{"compound": "ordered Ga0.25Al0.75P", "space_group": "P-43m, no. 215", "system": "Li_Al center, alloy with ordered site occupancies, growth conditions best suited to forming the defect, μ_Li − μ_Li(elemental) = -1.19 eV, μ_Al − μ_Al(elemental) = -1.38 eV", "method": "r²SCAN with HSE06 band edges", "remark": "not checked against measurements", "defect formation energy at the valence band maximum (q = +3) [eV]": 2.67, "defect formation energy at the valence band maximum (q = +2) [eV]": 3.19, "defect formation energy at the valence band maximum (q = +1) [eV]": 3.15, "defect formation energy at the valence band maximum (q = -2) [eV]": 4.31, "midgap formation energy [eV]": 2.00}
{"compound": "As2Se3 (amorphous)", "system": "reaction As-Se + H2 → As-H + H-Se of one molecule with one As-Se bond, one typical site, d(As–Se) = 2.45 Å, ∠As–Se–As = 85°, attacked As coordination 3 Se, leaving Se coordination 2 As, molecule not yet present", "method": "r²SCAN+rVV10", "remark": "a learned potential made the glass", "Bader charge on the attacked As atom [e]": 0.57, "partial charge (Bader) on the leaving Se [e]": -0.35}
{"compound": "θ-Al2O3", "system": "Mg_Al-Si_Al, most stable geometry for each charge state", "method": "HSEsol", "remark": "not checked against measurements", "relaxation volume in charge state 0 [Å3]": 2.9, "dE_f/dε for biaxial strain in the (001) plane, tension positive, q = 0 [meV/%]": -86, "∂E_form/∂ε for [100] uniaxial loading with free lateral relaxation, tensile strain positive, charge 0 [meV/%]": -28}
{"compound": "beta-Si3N4", "space_group": "P6_3/m, no. 176", "system": "Hg_Si center, charge +1, spin 3/2, about C1 symmetry, nucleus: Si with 4 N at 1.71 to 1.75 Å, 4.2 Å from the atom with the most spin, mean of 2 alike", "method": "r²SCAN on HSE06 geometries", "remark": "the ground state is unsure", "net spin within the atom's Voronoi cell [electrons]": -0.003}
{"compound": "3C-SiC", "space_group": "F-43m", "system": "vacancy of Si next to interstitial H, in its lowest form at each charge", "method": "DFT-r2SCAN", "remark": "the spin is unsure; not checked against measurements", "relaxation volume at charge -1, Fermi level at the top of the valence band [Å3]": 3.0, "relaxation volume ΔV_rel of the -1 charge state, Fermi energy at the conduction band edge [Å3]": 3.5, "sensitivity of the defect formation energy to biaxial tensile strain in the (001) plane, charge state -1, electron chemical potential at the VBM [meV/%]": -58, "strain derivative of the defect formation energy for uniaxial stress along [110] (tensile strain positive), charge state -1, EF at the VBM, minimum over defect orientations [meV/%]": -42, "max. dE_f/dε over orientations (uniaxial stress ∥ [110], tensile ε > 0, q = -1, EF = E_VBM) [meV/%]": -20}
{"compound": "TaCl adsorbed on the Al-terminated Al3Ta(110) surface precovered with 17.2 Al atoms/nm²", "system": "supercell area of 1.4 nm²", "method": "RPBE//rev-vdW-DF2", "remark": "the same calculation in rev-vdW-DF2 missed its lab check on clean surfaces; the surface itself rearranges", "formation energy with Ta(s), HCl(g) and H2(g) as reference states [eV]": -0.40, "E_ads − E_ads(clean surface), positive if weaker [eV]": -0.18}
{"compound": "V_O near the interfaces of a HfO2/SiO2 bilayer on Si(001)", "system": "a-HfO2, 0.9 Å from interface 3 = 2nd SiO2/HfO2 interface, 2×Hf, 1×Si bonded", "method": "DFT-r2SCAN", "remark": "one site in one model; includes a wider rearrangement of the stack; its rebonding leaves an atom further out short of a bond; not converged with the cell's size; a lower structure may be missing; the same calculation in HSE06 missed its lab check", "Et − Ev (+2/0), Si [eV]": 0.53}
{"compound": "Al4Ca", "space_group": "I4/mmm, no. 139", "system": "N_i-Va_Al, vacancy on the 4e Al site, in a hole beside the vacant site", "method": "DFT-PBEsol", "remark": "not checked against measurements", "defect formation energy relative to the lowest-energy N site at the Al-rich limit where a native defect becomes spontaneous [eV]": 0.48, "defect formation energy relative to the lowest-energy N site at the Ca-rich limit where a native defect becomes spontaneous [eV]": 0.00, "relative formation energy of N (most stable site = 0) at chemical potentials midway between the two limits [eV]": 0.22}
{"compound": "an O vacancy with added N near the interface of orthorhombic Hf0.5Zr0.5O2(100) on amorphous Al2O3", "system": "0.0 Å into the amorphous Al2O3 from interface 1", "method": "TASK", "remark": "one site in one model; the glass itself may hold the carrier; includes a wider rearrangement of the stack; the same calculation in HSE06 missed its lab check", "ε(+4/+2) above the valence band of orthorhombic-phase Hf0.5Zr0.5O2 [eV]": 0.64}
{"compound": "wurtzite AlN", "space_group": "P63mc", "system": "interstitial O, net spin 0 μB at charge 0 and 1 μB at charge -1", "method": "DFT-HSE06", "remark": "one charge is never the lowest (negative U); the carrier changes its orbital on the way; one vibration describes it poorly; such barriers missed their lab check, and real ones can be far lower", "height of the crossing point above the initial-state minimum in the configuration coordinate diagram, hole capture at q = -1 [eV]": 0.64}
{"compound": "clean (110) facet of GaSb", "system": "etch step CH3F(g) → CH3 (on 1 Sb) + F (on 1 Ga) (CH3F breaking its C-F bond), cell area 1.58 nm²", "method": "transition-state theory on r²SCAN+rVV10", "remark": "not checked against measurements", "log10 of the elementary-step rate per free surface site in s⁻¹ from the gas at p = 1 Torr and T = 25 °C": -1.5, "log10 of the elementary-step rate per free surface site in s⁻¹ from the gas at p = 1 Torr and T = 250 °C": -0.1, "log10 of the elementary-step rate per free surface site in s⁻¹ from the gas at p = 1 Torr and T = 600 °C": 0.9, "log10 of the rate constant in s⁻¹ for reaction from the adsorbed state at 25 °C": 2.0, "log10 of the rate constant in s⁻¹ for reaction from the adsorbed state at 250 °C": 5.9, "log10 of the rate constant in s⁻¹ for reaction from the adsorbed state at 600 °C": 8.0}
{"compound": "single Ru adatom at a B step (with a triangular microfacet) of fcc Co(111)", "method": "transition-state theory on r²SCAN+rVV10 with RPBE's prefactor", "remark": "this method missed its lab check on barriers; the prefactor is assumed, and may be tenfold off; only a scale, as the barrier is under 3 kT", "exchange-mediated step-descent rate per path, 400 °C [s⁻¹]": 1.1e+11}
{"compound": "In-Ga-Zn oxide (amorphous, 2:1:3 metal atomic ratio)", "system": "Ga atom (bonded to 4 O; to 5 O without the defect; 2.28 Å from the defect) at an O vacancy (charge +2; the missing O was bonded to 1 In, 1 Ga and 2 Zn; nearest metals Zn at 2.2 Å, Ga at 2.3 Å, Zn at 2.4 Å, In at 2.6 Å and Zn at 3.4 Å)", "method": "HSE06 on r²SCAN geometries", "remark": "such values missed their lab check; a learned potential made the glass", "⁷¹Ga NMR quadrupolar coupling parameter C_Q [MHz]": 18.3}
{"compound": "In–As bond cleavage in In(OH)2(H2O)-AsH2 (a cluster model of InAs) by HF in aqueous solution", "system": "no further explicit waters, etchant at 1 mol/L, a second alternative to the lowest path found, a path on which the metal first binds the new group", "method": "PBE0-D3(BJ)/SMD//B3LYP-D4", "remark": "this method missed its lab check; the metal has fewer neighbors than in many solids, so may react far more easily than its film; the metal may hold too few waters; ωB97M-V's barriers on metals are below measured ones", "largest free energy barrier at 25 °C measured from the reactants or any preceding minimum [kJ mol⁻¹]": 115.2}
{"compound": "single Cl-for-O substitution in an amorphous oxide with cation composition In:Ga:Zn = 2:2:1", "system": "site-averaged", "method": "DFT-HSE06", "remark": "a learned potential made the glass; not checked against measurements; a lower hop is often missed; one hop doesn't show how mobile it is; the sites that gave a value needn't be typical", "lowest single-jump migration energy of Cl (charge +1) [eV]": 1.18}
{"compound": "Cl adatom on the Ni-terminated (100) facet of δ-Ni2Si, with lattice parameters b < a < c and 7.6 O atoms per nm² preadsorbed", "system": "supercell area of 1.05 nm²", "method": "rev-vdW-DF2", "remark": "the surface itself rearranges; the layer has a lower arrangement that the search missed; may include a further rebuilding of the surface", "net Bader charge of the adsorbate [e]": -0.60, "change in surface work function after adsorption [eV]": -0.05, "upper end of the adsorbate's harmonic vibrational spectrum [cm⁻¹]": 301}
{"compound": "Y atom occupying an Ti site in amorphous TiB2", "system": "site-averaged", "method": "DFT-r2SCAN", "remark": "not checked against measurements; a learned potential made the glass; sites were chosen for an easy hop of the host's atom", "dopant–vacancy pair binding energy, adjacent Ti vacancy, positive if attractive [eV]": 0.62, "Ea(vacancy hop) − Ea(Ti self-hop), from barrier difference minus vacancy binding [eV]": -1.31}
{"compound": "GeS2 (amorphous)", "system": "reaction Ge-S + H2 → Ge-H + H-S of one molecule with one Ge-S bond, scission of a representative 2.22 Å bond, with 4 S around the attacked germanium and 2 Ge subtending 106° at the leaving sulfur", "method": "r²SCAN on r²SCAN+rVV10 geometries", "remark": "not checked against measurements; a learned potential made the glass", "reactant complex energy with respect to the isolated molecule and the empty glass [eV]": 0.01}
{"compound": "H at an interstitial site in amorphous In-Ga-Zn oxide (In:Ga:Zn = 1:4:1 at. ratio)", "system": "174-atom cell, configuration 6, Fermi energy at the conduction band edge, ½H2 reference", "method": "HSE06 (relaxed in HSE06)", "remark": "a learned potential made the glass; the activation energy is too high, to judge by measurements", "ΔEf(min) + ΔEm(long-range) for charge state +1 [eV]": 0.70}
{"compound": "cation-codoped polar orthorhombic HfO2 containing Ga (9.38% of cation sites) and V (9.38% of cation sites)", "system": "0 GPa, Hf26Ga3V3O64 quasirandom supercell, single configuration", "method": "r²SCAN+rVV10", "average Bader charge of Ga [e]": 2.01, "average Bader charge of Hf [e]": 2.73, "average Bader charge of V [e]": 2.36, "average Bader charge of O [e]": -1.31}
{"compound": "Fe on In's site near the interface of amorphous HfO2 on amorphous In3GaZn2O8", "system": "0.7 Å into the amorphous In3GaZn2O8 from interface 2, at a site bonded to 6 O, Fermi level at the VBM of amorphous In3GaZn2O8, against bcc Fe and tetragonal In", "method": "DFT-HSE06", "remark": "one site in one model; includes a wider rearrangement of the stack; not converged with the cell's size; a hybrid's energy for a metal is a doubtful reference; not checked against measurements", "defect formation energy E_f for q = +2 [eV]": -1.18}
{"compound": "bixbyite In2O3", "space_group": "Ia-3", "system": "Os on In's site, on the In site with 6 O neighbours at a mean 2.18 Å, net spin 2 μB at charge +3 and 3 μB at charge +2, in a metastable form at charge +3", "method": "DD-r²SCAN + one-dimensional multiphonon theory with HSE06 coupling", "remark": "from an extrapolated curve; other routes probably dominate; such values missed their lab check badly, and real capture can be far faster", "direct non-radiative multiphonon capture cross-section for electrons at 300 K, defect initially in charge state +3 [cm²]": 5.2e-24}
{"compound": "lone In ad-atom on Pd(111)", "method": "DFT-PBEsol", "remark": "the same calculation in r2SCAN+rVV10 missed its lab check on barriers", "activation energy for adatom hopping along the easiest direction [eV]": 0.104}
{"compound": "the aqueous cleavage of the Hf-N bond of Hf(OH)3-NHHf(OH)3 (a cluster model of the oxidised surface of a nitride of Hf) by OH⁻", "system": "3 further explicit waters, etchant at 1 mol/L, hydrolysis", "method": "ωB97M-V/SMD//B3LYP-D4", "remark": "this method missed its lab check; the change with temperature is unreliable; the metal has fewer neighbors than in many solids, so may react far more easily than its film; the metal may hold too few waters; ωB97M-V's barriers on metals are below measured ones; forms with a further bridge, which can be much lower, were left out", "largest free energy barrier at 80 °C measured from the reactants or any preceding minimum [kJ mol⁻¹]": 60.9, "log10 of the reaction rate per bond in 1/s from the Eyring equation at 80 °C with 1 M etchant": 3.9}
{"compound": "scission by HF(aq) with HCl(aq) of the Si–N bond in the Si(OH)2F-NHSiH3 cluster model of SiN_x", "system": "associative mechanism, 3 additional explicit waters, preformed etchant complex at 1 mol/L", "method": "DLPNO-CCSD(T)/CBS//B3LYP-D4 plus ωB97M-V/SMD solvation", "remark": "this method missed its lab check", "relative Gibbs energy of the pre-reactive complex (25 °C, separated reactants as zero) [kJ mol⁻¹]": 19.4, "relative Gibbs energy of TS1 (Si-F formation, 25 °C, separated reactants taken as zero) [kJ mol⁻¹]": 32.2, "free energy of the adduct intermediate relative to the isolated reactants at 25 °C [kJ mol⁻¹]": -27.3, "relative free energy of TS2 at 25 °C (Si-N cleavage, separated reactants taken as zero) [kJ mol⁻¹]": -18.1, "ΔGPC relative to isolated reactants (T = 25 °C) [kJ mol⁻¹]": -74.9}
{"compound": "SiO2(101) (α-cristobalite, OSiMe3: 2.4 nm⁻², OH: 2.4 nm⁻²)", "system": "O atom (in a molecule with no bond to the surface; bonded to C and Si; one of 4 alike) of intact adsorbed Si(OEt)4, at a coverage of 0.61/nm²", "method": "r²SCAN ΔSCF on r²SCAN+rVV10 geometries", "remark": "its lab check passed, but had no case like this; one of several forms of this termination", "O 1s core ionization energy (relative to the vacuum level of the surface with no adsorbate, calibrated using one experimental peak) [eV]": 537.24, "EB(O 1s) − EB(substrate O 1s) [eV]": -0.03, "O 1s CLS in the initial-state approximation, relative to the substrate peak [eV]": -0.06, "O 1s core-level shift from the substrate line (final-state part only) [eV]": 0.03}
{"compound": "aminated monoclinic HfO2(001), with 3.8 bridging NH2 and 3.8 bridging OH per nm²", "system": "S atom (bonded to 2 H, and to Hf of the surface; donating an H bond to O) of intact adsorbed H2S, coverage 0.95 per nm²", "method": "r²SCAN ΔSCF on r²SCAN+rVV10 geometries", "remark": "its lab check passed, but had no case like this; the surface is metastable, as it has a lower form", "S 2p3/2 core ionization energy (relative to the vacuum level of the surface with no adsorbate, calibrated using one experimental peak) [eV]": 168.46}
{"compound": "reaction H2* + Cl* → HCl* + H* on Al-terminated RuAl(100) precovered with 5.6 Cl per nm²", "system": "supercell area of 1.07 nm²", "method": "RPBE//rev-vdW-DF2", "remark": "the search may have missed a lower arrangement of the layer", "energy barrier measured from the isolated adsorbed reactants [eV]": 1.11}
{"compound": "NiAl", "space_group": "Pm-3m", "system": "interstitial He, another low site, He next to 2 Ni and 4 Al, 1.43 Å from the nearest ideal Ni site", "method": "DFT-r2SCAN", "remark": "not checked against measurements", "energy relative to the most stable r2SCAN site (He with 1 Ni and 1 Al neighbors) excluding zero-point energy [eV]": 0.02}
{"compound": "isolated Al adatom on monolayer WSe2 under 1.5% biaxial tensile strain", "method": "r²SCAN+rVV10", "remark": "may depend on the cell and k-mesh", "adatom–Se bond length (shortest) at the most stable site [Å]": 2.69, "adsorption height at the most stable site, measured from the clean surface's topmost atom [Å]": 1.81, "Bader charge at the preferred adsorption site [e]": 0.89, "absolute value of the Hirshfeld-projected spin moment on the adatom, most stable site [μB]": 0.00}
{"compound": "isolated Zr atom adsorbed at the B-type ledge of Ti(0001) (triangular microfacet geometry)", "method": "transition-state theory on PBEsol", "remark": "the same calculation in r2SCAN+rVV10 missed its lab check on barriers", "k_edge per path for hopping along the step foot (T = 25 °C) [s⁻¹]": 290000, "k_edge per path for hopping along the step foot (T = 100 °C) [s⁻¹]": 6.7e+06, "k_edge per path for hopping along the step foot (T = 250 °C) [s⁻¹]": 2.5e+08, "k_edge per path for hopping along the step foot (T = 400 °C) [s⁻¹]": 1.8e+09}
{"compound": "adsorbate-free Mo (110) facet", "system": "N atom (bonded to 2 C and Hf, and to Mo of the surface; one of 3 alike) of intact adsorbed Hf(NEtMe)4, at a coverage of 0.65/nm²", "method": "r²SCAN+rVV10", "shortest N–C bond [Å]": 1.47, "longest N–C bond [Å]": 1.48, "N–Hf bond length [Å]": 2.16, "nitrogen–molybdenum bond distance to the surface [Å]": 2.35, "height relative to the topmost heavy atom of the surface before adsorption [Å]": 2.5}